r2SCAN gives ordered In0.5Ga1.5BP3 (space group #5) (remark: doubtful) a mean electronic relative permittivity of 10.17 and a long-wavelength refractive index (mean over directions) of 3.188.

rVV10 gives Ga substituting for Ge in Sc2Ge2Te5 (space group P-3m1) (1 in 8) a substitution energy of -0.24 eV.

PBE predicts that the (001) surface of bcc Fe (space group Im-3m) (17.0 Å film) has a surface energy of 2.55 J/m2. Experiment gives Fe (δ, Im-3m) a mean surface energy of 2.22 J/m² (high temperature, near melting point).

PBEsol gives a neutral missing zirconium atom (v_Zr) in COZr2 (space group #166) (cell size N_atoms = 28) a mean outward shift of the defect site's first shell of neighbours of 0.114 Å and a largest shift of a host atom of 0.154 Å.

PBE+D3(BJ) predicts that cadmium incorporated on the indium sublattice (Cd_In) (site 1 of 5) in GaIn5P6 (space group #6) (sublattice concentration 1/10) has a theoretical widest gap near the Fermi level of 0.767 eV and a theoretical gap between filled and empty levels of 0.000 eV.

r2SCAN predicts that Al4GeO8 (space group #12) has a lattice constant a of 11.71 Å, a lattice constant b of 2.913 Å, a lattice constant c of 9.144 Å, a density of 3.989 g/cm³, a mean distance to the nearest neighbour of 1.794 Å and a β of the conventional cell of 124.6 °. In the lab, Al4GeO8 (phase not stated) shows a density of 3.63 g/cm³.

PBEsol gives the (110) surface of L10 NiFe (space group P4/mmm) (7.1 Å film) a density of states within about 0.2 eV of the Fermi level of 1.104 states/eV per atom, a spin polarisation near the Fermi level of -70.35 % and a largest spin moment on one atom of 2.973 μB.

revPBE predicts that K2PtSi2 (11-20) (space group #164) (t_film = 11.5 Å) has an ionization energy of 3.30 eV.

PBEsol gives B20 FeSi (001) (t_film = 6.6 Å) (remark: doubtful) a work function of 4.59 eV.

PBEsol gives FeRu2Sn (110) (space group #225) (t_film = 8.7 Å) a mean distance to the nearest neighbour of 2.570 Å, a distance between the film's outermost nuclei of 7.067 Å and a shortest distance between two atoms of 2.530 Å.

r2SCAN gives the (111) surface of L12 TiCo3 (space group Pm-3m) (6.1 Å film) (remark: doubtful) a net magnetic moment of 0.77 μB/atom.

LAK predicts that R8 Si (10-11) (space group #148) (d_slab = 15.1 Å, hydrogen termination) has an electron affinity of 3.74 eV.

PBEsol predicts that a (11-20) film of InGaN2 (about 8 Å thick (on the ordered crystal's own axes), with Bi for the outermost In) has an ionization energy of 4.71 eV.

PBEsol gives InNi2Sb (100) (space group #31) (t_film = 7.7 Å) a theoretical band gap of 0.00 eV.

r2SCAN gives C14 Laves phase NbFe2 (space group P63/mmc) a density of states within about 0.4 eV of the Fermi level of 1.014 states/eV per atom, a spin polarisation near the Fermi level of 10.95 % and a largest spin moment on one atom of 2.249 μB.

PBEsol predicts that ordered Mg0.25Cd0.5Zn0.25Te (space group #82) has a formation energy of -0.49 eV/atom.